Calculated properties

crystal, space group, system, functional, result
Mg3Se2Te(010), Cc, 13.0 Å slab, HSE, mean distance to the nearest neighbour 2.579 Å; distance between the film's outermost nuclei 11.25 Å; shortest distance between two atoms 2.490 Å
Y2Rh2Zn(010), C2/c, 5.3 Å slab, r²SCAN, mean distance to the nearest neighbour 2.548 Å; distance between the film's outermost nuclei 4.103 Å; shortest distance between two atoms 2.476 Å
In4GaAs4Sb, I-4m2, "(100) surface, 8.6 Å film", r²SCAN, mean distance to the nearest neighbour 2.598 Å; distance between the film's outermost nuclei 7.366 Å; shortest distance between two atoms 2.437 Å
antimony(III) sulfide (Sb2S3), P-1, "ultrathin sheet, 1L", r²SCAN+D3(BJ), mean distance to the nearest neighbour 2.451 Å; height between the outermost atoms 2.657 Å; lattice constant a 6.261 Å; lattice constant b 8.893 Å